First-principles data

| formula | system | functional | remark | NQCC C_Q for ¹⁷O [MHz] |
|---|---|---|---|---|
| non-crystalline InGaZnO4 formed by cooling at 270 kelvin per picosecond | O atom (bonded to 2 In and 1 Zn at 1.92 to 2.12 Å), defect-free, melt-quenched sample 6 | LAK on r2SCAN geometries | such values missed their lab check; a learned potential made the glass | 2.81 |